Computed values

r2SCAN meta-GGA gives LaBiO₃ in No. 161 a ⟨ħω_LO⟩ of 61 meV.

r2SCAN+rVV10 and r2SCAN predicts that PtS₂ in No. 166 has a ⟨ħω_LO⟩ of 41 meV.